We ran AM05 on TiOF (space group R-3m) (-1% equibiaxial strain in (0001)) and found that its near-Fermi-level density of states (DOS, window half-width ≈ 0.2 eV) is 0.736 states/eV per atom, its DOS spin polarization near EF is 93.80 % and its max. atomic spin moment ms is 0.915 Bohr magnetons.
When InPbSi (space group P63/mmc) is calculated with LDA, the near-Fermi-level density of states (DOS, window half-width ≈ 0.2 eV) is 0.459 states/eV per atom.
We ran PBE on CoCu (space group R-3m) (uniaxial [11-20] strain of -0.75%) and found that its near-Fermi-level density of states (DOS, window half-width ≈ 0.2 eV) is 0.932 states/eV per atom, its average vF is 3.531 10⁵ m/s, its DOS spin polarization near EF is -64.01 %, its max. atomic spin moment ms is 1.602 Bohr magnetons, its energy difference ΔE with respect to the unstrained lattice is 0.484 meV per atom and its uniaxial stress (+ tensile, − compressive) is -1.790 GPa.
When Mn6AuZnN2 (space group P4/mmm) is calculated with PBE, the near-Fermi-level density of states (DOS, window half-width ≈ 0.2 eV) is 0.733 states/eV per atom, the DOS spin polarization near EF is -7.72 % and the max. atomic spin moment ms is 2.643 Bohr magnetons.